Simulation summary

## HfF4(100) with a single HfF4 unit added, reaction Hf(OCH3)4* → Hf(OCH3)4(g) at the added Hf atom (originally bonded to 6 F), simulation cell with a 1.52 nm² cross-section parallel to the surface
rev-vdW-DF2//r²SCAN+rVV10 results
remark: not checked against measurements
energy to desorb the etch product: 2.39 eV

## MnCl2(10-14) facet, reaction MnI2* → Mn vacancy + MnI2(g) at a top Mn atom (originally bonded to 5 Cl), simulation cell with a 1.58 nm² cross-section parallel to the surface
r²SCAN+rVV10 results
remark: not checked against measurements
energy to desorb the etch product: 2.74 eV

## LaCl3(10-10) facet, reaction La(OiPr)* + 2 Cl* → La vacancy + LaCl2(OiPr)(g) at a top La atom (originally bonded to 8 Cl), simulation cell with a 1.96 nm² cross-section parallel to the surface
RPBE//r²SCAN+rVV10 results
remark: not checked against measurements
energy to desorb the etch product: 1.84 eV

## α-AlF3(01-12) with a single AlF3 ad-unit, reaction Al(en)* + 3 F* → AlF3(en)(g) (en = ethylenediamine) at the added Al atom (originally bonded to 5 F), simulation cell with a 1.92 nm² cross-section parallel to the surface
RPBE//r²SCAN+rVV10 results
remark: not checked against measurements
energy to desorb the etch product: 2.47 eV

## amorphous ZrF4, reaction Zr(acac)4* → Zr vacancy + Zr(acac)4(g) at a top Zr atom (originally bonded to 6 F), simulation cell with a 1.39 nm² cross-section parallel to the surface
ωB97M-V//r²SCAN+rVV10 results
remark: not checked against measurements; a state may be metastable; crowded by its periodic images; one site of one small amorphous model
energy to desorb the etch product: 2.65 eV

## ScF3 (100) facet at its site of sixfold coordination, reaction Sc(HCOO)* + 2 F* → Sc vacancy + ScF2(HCOO)(g) at a top Sc atom (originally bonded to 6 F), simulation cell with a 1.62 nm² cross-section parallel to the surface
HSE06-D3(BJ)//r²SCAN+rVV10 results
remark: not checked against measurements; includes a rearrangement of the surface; the vacancy's form may be peculiar to r2SCAN+rVV10
energy to desorb the etch product: 5.43 eV

## GaF3(01-12) with a single GaF3 unit added, reaction Ga(C2H5)* + 2 F* → GaF2(C2H5)(g) at the added Ga atom (originally bonded to 6 F), simulation cell with a 2.01 nm² cross-section parallel to the surface
ωB97M-V//r²SCAN+rVV10 results
remark: not checked against measurements
energy to desorb the etch product: 2.88 eV

## fluorinated (-111) surface of monoclinic HfO2 with 18.3 F atoms per nm², reaction HfBr2* + 2 F* → Hf vacancy + HfF2Br2(g) at a top Hf atom (originally bonded to 6 F; already out on the surface, 6.3 Å from its lattice site), restructured surface, 1.31 nm² supercell
HSE06-D3(BJ)//r²SCAN+rVV10 results
remark: not checked against measurements; the surface has many rebuilt forms, and lower ones may exist; the surface is metastable, as it has a lower form
energy to desorb the etch product: 2.67 eV